DFT results

Compound  System  Functional  Remark  Number of gauche defects in the chains [per cell]  Average number of bonds to the surface [per molecule]  Bond length ⟨r(C_mol–Ru_surf)⟩ [Å]  Bond length ⟨r(C_mol–Al_surf)⟩ [Å]
bare RuAl(110)  ordered monolayer of the alkyne C6H10 (R-C≡CH → RCC* + ½ H2, R = butyl), 3.19 molecules per nm², 2 per cell  rev-vdW-DF2  r2SCAN+rVV10's magnetism here may be an artefact  0  4  2.04  2.38